## magnesium oxide (Fm-3m), B atom occupying a Mg lattice site, net spin 1 μB at charge 0 and 0 μB at charge -1
DD-r2SCAN + one-dimensional multiphonon theory with HSE06 coupling results
remark: a lower electronic state was found; one vibration describes it poorly; such values missed their lab check badly, and real capture can be far faster
electron capture cross section by direct multiphonon emission at room temperature for the defect in charge state 0: 5.8e-19 cm²

## amorphous In-Ga-Zn oxide (In:Ga:Zn = 1:4:1), O atom (bonded to 3 Ga; 2.85 Å from the defect) at interstitial H (charge -1; as H on metal; nearest metals Ga at 1.5 Å, Ga at 2.6 Å, Ga at 2.6 Å, In at 2.9 Å and Zn at 3.2 Å)
LAK on r2SCAN geometries results
remark: such values missed their lab check; a learned potential made the glass; usually not the lowest form at this charge; includes a lasting rearrangement of the glass; the sign means little, as η is near 1
¹⁷O quadrupole coupling C_Q (eQV_zz/h): 4.55 MHz